Calculated properties

compound & symmetry & case & functional & remark & E − E(C2/m) [meV per atom] \\
\hline
manganese pyrophosphate (Mn2P2O7) & #14 & - & PBEsol & not the ground state; doubtful: it includes the strain energy of another functional's geometry & 0.33 \\
As2SeTe2 & #160 & - & r2SCAN+D3(BJ) & doubtful: it includes the strain energy of another functional's geometry & -27.25 \\
wurtzite SiGe & #186 & - & r2SCAN & - & 17.68 \\
selenium (Se) & #55 & - & LAK & doubtful: it includes the strain energy of another functional's geometry & 18.92 \\
Sr2InTaO6 & P21/c & - & LAK & doubtful: it includes the strain energy of another functional's geometry & -4.87 \\
niobium diarsenide (NbAs2) & #205 & - & PET-OMat-S (machine-learned potential) & - & 637.5 \\
CdSnO3 & Pnma & - & PBEsol & - & -83.83 \\
K2AuF4 & C2/m & started as P2/c & PBE & - & -0.33 \\
ilmenite-type magnesium titanate & - & - & PBEsol & - & -83.78 \\
ilmenite-type lithium niobate & - & - & PBEsol & - & -23.74 \\
Te & Pm-3m & - & r2SCAN & doubtful & 7.41 \\
titanium monoxide (TiO) & #187 & - & MACE-MPA-0 (machine-learned potential) & - & 129.2 \\
CaCl2-type VO2 & Pnnm & - & r2SCAN & doubtful: it includes the strain energy of another functional's geometry & 4.94 \\
tetragonal perovskite SRO & #140 & - & SevenNet-l3i5 (machine-learned potential) & - & -25.09 \\
ZnMgO2 & #166 & - & PBE & - & 2.68 \\
α′-FeCo & - & - & EAM (force field) & - & 7.40 \\
InSn & R-3m & - & revPBE & doubtful: it includes the strain energy of another functional's geometry & 1.41 \\
corundum-type gallium oxide & - & - & PBEsol & - & 8.68 \\
GaScO3 & #194 & - & PBEsol & - & -66.04 \\
bismuth ferrite (BiFeO3) & #221 & - & PBE & doubtful: it includes the strain energy of another functional's geometry & 95.81 \\
AlGaN2 & #156 & - & PBEsol & - & -176.3 \\
bismuth diselenide (BiSe2) & #194 & - & GFN1-xTB (tight binding) & - & 264.2 \\
Li2FeCoO4 & P2/m & - & LDA & doubtful: it includes the strain energy of another functional's geometry & -6.19 \\
TiO2 & Pnma & - & revTPSS & doubtful: it includes the strain energy of another functional's geometry & 66.69 \\